Computed values

1. Mn₂PCl (space group Cm, No. 8): GGA-PBEsol density of states N(E) averaged over approximately E_F ± 0.4 eV 0.659 states/eV per atom, largest atomic spin magnetic moment 3.182 μB
2. Co2SiO4 (space group Fd-3m): r²SCAN density of states N(E) averaged over approximately E_F ± 0.4 eV 0.586 states/eV per atom, degree of spin polarisation around E_F -99.95 %, largest atomic spin magnetic moment 2.681 μB [experimental value: Co2SiO4 (olivine, Pnma): ordered moment 3.3 μB (for Co, neutron diffraction)]
3. rutile vanadium dioxide, AFM, alternating (101) planes: GGA-PBE density of states N(E) averaged over approximately E_F ± 0.4 eV 0.780 states/eV per atom, largest atomic spin magnetic moment 0.533 μB, relative energy vs. FM start 97.70 meV per V atom
4. Ti-In-Tl-Sn compound Ti₁₂In₂TlSn (space group P6̄m2, No. 187), +1.5% strain applied along the [0001] axis: GGA-PBE density of states N(E) averaged over approximately E_F ± 0.4 eV 1.195 states/eV per atom
5. SnZrNb₂S₈ (tin zirconium niobium sulfide) (space group P3m1, No. 156), (0001) in-plane biaxial strain of -0.8%: GFN1-xTB (tight binding) (remark: doubtful: it relaxed to a cell whose proportions differ from the given one's by over 8%) density of states N(E) averaged over approximately E_F ± 0.4 eV 0.698 states/eV per atom, energy relative to the unstrained structure 0.528 meV/atom, average of the two in-plane principal stresses (tension taken as positive) -0.895 GPa
6. Co₃BiO₈ (cobalt bismuth oxide) (space group R3̄m, No. 166): GGA-PBE (remark: doubtful) density of states N(E) averaged over approximately E_F ± 0.4 eV 0.618 states/eV per atom, degree of spin polarisation around E_F -69.81 %
7. InCuO (indium copper oxide) (space group Cmme, No. 67): GGA-PBEsol density of states N(E) averaged over approximately E_F ± 0.4 eV 0.146 states/eV per atom
8. Na2IrO3 (space group C2/m), +1.5% uniaxial strain along [100]: GGA-PBE density of states N(E) averaged over approximately E_F ± 0.4 eV 0.469 states/eV per atom, degree of spin polarisation around E_F -41.74 %, largest atomic spin magnetic moment 0.607 μB, energy relative to the unstrained structure 1.019 meV/atom, uniaxial stress (tension positive) 2.189 GPa [experimental value: unstrained Na2IrO3 (C2/m): ordered moment 0.22 μB (for Ir, zigzag order, neutron diffraction)]
9. Pt-In-Al compound Pt₂In₃Al (space group Cmmm, No. 65), -4.5% (001) biaxial strain, out-of-plane dimension fixed: GGA-PBE density of states N(E) averaged over approximately E_F ± 0.4 eV 0.351 states/eV per atom
10. Ru₂PS₂Br (space group P2₁, No. 4): GGA-PBE (remark: doubtful: the average over energy may be far from the value at the Fermi level itself, and can even change the other way) density of states N(E) averaged over approximately E_F ± 0.4 eV 0.206 states/eV per atom
11. WTiO₄ (tungsten titanium oxide) (space group P2₁/c, No. 14): GGA-PBE density of states N(E) averaged over approximately E_F ± 0.4 eV 0.554 states/eV per atom
12. Ge₂As₂Te₅ (space group P3m1, No. 156): revTPSS density of states N(E) averaged over approximately E_F ± 0.4 eV 0.294 states/eV per atom